At the LDA (VWN) level, B1 N1 (#194) (NiAs-type before relaxation) (remark: doubtful: it includes the strain energy of another functional's geometry) shows a ΔE (vs. P-6m2 phase) of 1681 meV per atom.
According to MEAM (force field), L11 NiCu (R-3m) has a ΔE (vs. P-6m2 phase) of -14.59 meV per atom.
At the SCAN level, Lu1 Y1 (#166) (remark: doubtful: it includes the strain energy of another functional's geometry) shows a ΔE (vs. P-6m2 phase) of 42.38 meV per atom.
According to PBE, Co1 Ti1 (#166) (remark: doubtful: it includes the strain energy of another functional's geometry) has a ΔE (vs. P-6m2 phase) of -55.87 meV per atom.
At the LDA level, ordered In0.5Al0.5N (#156) shows a ΔE (vs. P-6m2 phase) of -260.0 meV per atom.
According to PBE, L10 NiFe (#123) (P4/mmm before relaxation) (remark: doubtful: it includes the strain energy of another functional's geometry) has a ΔE (vs. P-6m2 phase) of -76.09 meV per atom.
According to PBE, C1 Si1 (#187) (WC-type before relaxation) (remark: doubtful: it includes the strain energy of another functional's geometry) has a ΔE (vs. P-6m2 phase) of 798.0 meV per atom.
At the PBE level, wurtzite AlN (#186) (remark: doubtful: it includes the strain energy of another functional's geometry) shows a ΔE (vs. P-6m2 phase) of -456.3 meV per atom.
According to MACE-MPA-0 (machine-learned potential), RhCo (R-3m) has a ΔE (vs. P-6m2 phase) of 26.26 meV per atom.
According to LDA, In1 S1 (#12) (remark: doubtful: it includes the strain energy of another functional's geometry) has a ΔE (vs. P-6m2 phase) of -5.08 meV per atom.
At the PBEsol level, B2 TiCu (#221) (CsCl-type before relaxation) (remark: doubtful: it includes the strain energy of another functional's geometry) shows a ΔE (vs. P-6m2 phase) of -130.4 meV per atom.
According to r2SCAN, Mo1 N2 Nb1 (#141) (remark: doubtful: it includes the strain energy of another functional's geometry) has a ΔE (vs. P-6m2 phase) of 121.5 meV per atom.